DFT-PBEsol predicts that Cs4Cu4Te3Se in Cm (remark: without LO-TO splitting) has a highest-frequency Γ mode without LO–TO splitting of 312 cm^-1. Experiment gives unstrained Al3Ti (phase not stated) a band gap of 0 eV (metallic, no gap). PBEsol+DMFT predicts that L12 Al3Ti (+1.5% shear strain between [110] and [001]) has a calculated E_gap of 0.00 eV. r2SCAN+SOC predicts that NbTiHf2N4 in No. 10 has a density of states within about 0.2 eV of the Fermi energy of 0.382 states/eV per atom. DFT-PBEsol gives PtRu4Ti in No. 216 (on the lattice of TiCo4Pt) a density of states within about 0.2 eV of the Fermi energy of 1.133 states/eV per atom. HSE12s gives CuW in No. 2 a density of states within about 0.4 eV of the Fermi energy of 0.480 states/eV per atom. r2SCAN+D3(BJ) gives V2Ba2Se2OF2 in No. 139 (-0.75% uniaxial strain along [100]) (remark: not the ground state) a volume of 19.0 Å3/atom. mBEEF gives ZrTi2HfN4 in No. 156 a volume of 10.6 Å3/atom. r2SCAN+D3(BJ) gives Nb3TiS8 in No. 12 a D_calc of 4.189 g/cc, an average nearest-neighbor distance of 2.446 Å, a length of lattice vector a of 11.70 Å, a unit cell dimension b of 6.748 Å, a lattice parameter c of 8.274 Å and a conventional unit-cell parameter β of 134.9 degrees.